Simulation summary

δ-AuSn (P63/mmc) by DFT (r2SCAN) (remark: not checked against measurements) => a-axis ρ₀λ figure of merit in the constant-mean-free-path approximation 10.6 ×10⁻¹⁶ Ω m², resistivity–mean free path product for transport along c, constant-λ approximation 12.2 ×10⁻¹⁶ Ω m², direction-averaged ρ₀λ product (constant mean free path approximation) 11.1 ×10⁻¹⁶ Ω m²
B2 RhLu, r2SCAN-optimized geometry by LAK => ρ₀λ product (constant mean free path approximation) 16.1 ×10⁻¹⁶ Ω m²
Sn6Ru3Ba (Cmcm), r2SCAN cell and atomic positions, with b > a > c by DFT (PBEsol) => a-axis ρ₀λ figure of merit in the constant-mean-free-path approximation 38.1 ×10⁻¹⁶ Ω m², resistivity–mean free path product for transport along b, constant-λ approximation 260 ×10⁻¹⁶ Ω m², resistivity–mean free path product for transport along c, constant-λ approximation 18.1 ×10⁻¹⁶ Ω m², ratio λ/⟨σ⟩ of mean free path to direction-averaged conductivity (constant λ) 35.2 ×10⁻¹⁶ Ω m²
D1a Ni4Mo, r2SCAN-optimized geometry by DFT (PBEsol) => a-axis ρ₀λ figure of merit in the constant-mean-free-path approximation 11.8 ×10⁻¹⁶ Ω m², resistivity–mean free path product for transport along c, constant-λ approximation 8.93 ×10⁻¹⁶ Ω m², ratio λ/⟨σ⟩ of mean free path to direction-averaged conductivity (constant λ) 10.7 ×10⁻¹⁶ Ω m²
Sn2Rh (I4/mcm), r2SCAN-optimized geometry by LAK => a-axis ρ₀λ figure of merit in the constant-mean-free-path approximation 13.3 ×10⁻¹⁶ Ω m², resistivity–mean free path product for transport along c, constant-λ approximation 19.8 ×10⁻¹⁶ Ω m², ratio λ/⟨σ⟩ of mean free path to direction-averaged conductivity (constant λ) 14.9 ×10⁻¹⁶ Ω m²
CsCl-type BeRh by RPBE (remark: not checked against measurements) => ρ₀λ product (constant mean free path approximation) 5.51 ×10⁻¹⁶ Ω m²
AlCu4 (P213), r2SCAN-optimized geometry by LAK => ρ₀λ product (constant mean free path approximation) 18.6 ×10⁻¹⁶ Ω m²
Ni9LaSi2 (I41/amd), r2SCAN-optimized geometry by DFT (r2SCAN) => a-axis ρ₀λ figure of merit in the constant-mean-free-path approximation 27.5 ×10⁻¹⁶ Ω m², resistivity–mean free path product for transport along c, constant-λ approximation 11.9 ×10⁻¹⁶ Ω m², ratio λ/⟨σ⟩ of mean free path to direction-averaged conductivity (constant λ) 19.1 ×10⁻¹⁶ Ω m²
TaSiAs (P4/nmm), r2SCAN-optimized geometry by DFT (r2SCAN) => a-axis ρ₀λ figure of merit in the constant-mean-free-path approximation 31.8 ×10⁻¹⁶ Ω m², resistivity–mean free path product for transport along c, constant-λ approximation 27.1 ×10⁻¹⁶ Ω m², ratio λ/⟨σ⟩ of mean free path to direction-averaged conductivity (constant λ) 30.1 ×10⁻¹⁶ Ω m²
BaPtCd2 (Cmcm), r2SCAN structure, axes a < c < b by r2SCAN + spin-orbit coupling => a-axis ρ₀λ figure of merit in the constant-mean-free-path approximation 15.5 ×10⁻¹⁶ Ω m², resistivity–mean free path product for transport along b, constant-λ approximation 32.7 ×10⁻¹⁶ Ω m², resistivity–mean free path product for transport along c, constant-λ approximation 19.7 ×10⁻¹⁶ Ω m², ratio λ/⟨σ⟩ of mean free path to direction-averaged conductivity (constant λ) 20.6 ×10⁻¹⁶ Ω m²
Nb2CS2 (R-3m), r2SCAN structure by LAK (remark: without dispersion, so weakly bound layers or chains may lie too far apart) => a-axis ρ₀λ figure of merit in the constant-mean-free-path approximation 13.1 ×10⁻¹⁶ Ω m², resistivity–mean free path product for transport along c, constant-λ approximation 183 ×10⁻¹⁶ Ω m², ratio λ/⟨σ⟩ of mean free path to direction-averaged conductivity (constant λ) 18.9 ×10⁻¹⁶ Ω m²
half-Heusler BiNiMg, r2SCAN-optimized geometry by DFT (PBEsol) => ρ₀λ product (constant mean free path approximation) 11.4 ×10⁻¹⁶ Ω m²
GaPd5P (P4/mmm), r2SCAN-optimized geometry by DFT (r2SCAN) (remark: the lattice has imaginary phonons at 295 K in one or more functionals) => a-axis ρ₀λ figure of merit in the constant-mean-free-path approximation 43.2 ×10⁻¹⁶ Ω m², resistivity–mean free path product for transport along c, constant-λ approximation 28.6 ×10⁻¹⁶ Ω m², ratio λ/⟨σ⟩ of mean free path to direction-averaged conductivity (constant λ) 36.9 ×10⁻¹⁶ Ω m²
orthorhombic NiTiSi, crystal structure from r2SCAN, cell edges b, a, c in order of increasing length by hybrid DFT (HSE06) => a-axis ρ₀λ figure of merit in the constant-mean-free-path approximation 188 ×10⁻¹⁶ Ω m², resistivity–mean free path product for transport along b, constant-λ approximation 93.6 ×10⁻¹⁶ Ω m², resistivity–mean free path product for transport along c, constant-λ approximation 203 ×10⁻¹⁶ Ω m², ratio λ/⟨σ⟩ of mean free path to direction-averaged conductivity (constant λ) 143 ×10⁻¹⁶ Ω m²
CuLi2P (P63/mmc), r2SCAN-optimized geometry by DFT (r2SCAN) => a-axis ρ₀λ figure of merit in the constant-mean-free-path approximation 36.2 ×10⁻¹⁶ Ω m², resistivity–mean free path product for transport along c, constant-λ approximation 121 ×10⁻¹⁶ Ω m², ratio λ/⟨σ⟩ of mean free path to direction-averaged conductivity (constant λ) 47.2 ×10⁻¹⁶ Ω m²
alpha-Ta2C (P-3m1), r2SCAN structure by LAK => a-axis ρ₀λ figure of merit in the constant-mean-free-path approximation 22.6 ×10⁻¹⁶ Ω m², resistivity–mean free path product for transport along c, constant-λ approximation 18.7 ×10⁻¹⁶ Ω m², ratio λ/⟨σ⟩ of mean free path to direction-averaged conductivity (constant λ) 21.1 ×10⁻¹⁶ Ω m²